Calculated properties

[HSE06 hybrid DFT] HfPt intermetallic in #129: energy of formation = -1.01 eV per atom [experiment: HfPt (phase not stated): formation enthalpy = -226.7 kJ/mol, or -1.175 eV/atom (crystal structure not reported)]
[optB88-vdW] AsRbSe3 in #71: energy of formation = -0.47 eV per atom
[HSE06 hybrid DFT] LaOSbTa in #129: energy of formation = -1.79 eV per atom
[DFT (PBEsol)] YScPt4Zn6 intermetallic in #71: energy of formation = -0.70 eV per atom
[HSE06 hybrid DFT] P2Sc3Se in #71: energy of formation = -1.81 eV per atom
[MS0] CaMg2Ag2 intermetallic in #139: energy of formation = -0.28 eV per atom
[DFT (PBEsol)] Ta4Nb3 intermetallic in #139: energy of formation = 0.00 eV per atom
[r2SCAN meta-GGA] Al2AsIn2Sb3 in #25: energy of formation = -0.29 eV per atom
[PET-OMat-S (machine-learned potential)] MoRe8 intermetallic in #139: energy of formation = 0.28 eV per atom
[r²SCAN+rVV10] BHfSTi in #160: energy of formation = -1.25 eV per atom
[r²SCAN+rVV10] KLiTe (potassium lithium telluride) in #62: energy of formation = -1.24 eV per atom
[r2SCAN meta-GGA] Pb7S5SeTe in #160: energy of formation = -0.65 eV per atom
[r2SCAN meta-GGA] WTaNbAl9 in Fmm2: energy of formation = -0.33 eV per atom
[MS1] Nb2ZnGa5 intermetallic in #65: energy of formation = -0.36 eV per atom
[DFT-LDA] InB5P6 in R3: energy of formation = -0.19 eV per atom
[SOGGA] BiMg4P2Rb in #166: energy of formation = -0.43 eV per atom
[PET-OMAD-S (machine-learned potential)] LiSnP in P63mc (remark: doubtful: it relaxed to a cell whose proportions differ from the given one's by over 8%): energy of formation = -0.18 eV per atom
[r2SCAN meta-GGA] Sc3S4 (scandium sulfide) in #12: energy of formation = -2.26 eV per atom
[rMS-RPBEl] Pb2VO4 (lead vanadium oxide) in #139: energy of formation = -1.42 eV per atom
[HSE06 hybrid DFT] BiCaIO2 in #107: energy of formation = -1.89 eV per atom
[DFT (PBEsol)] Ta2WVP4 (tantalum tungsten vanadium phosphide) in #187: energy of formation = -0.86 eV per atom
[r²SCAN+rVV10] K2TaSBr5 in I4mm: energy of formation = -1.65 eV per atom
[r2SCAN meta-GGA] MgSe3Te2Zn4 in #160: energy of formation = -0.82 eV per atom
[DFT (PBEsol)] TiNiAl2 intermetallic in #63: energy of formation = -0.52 eV per atom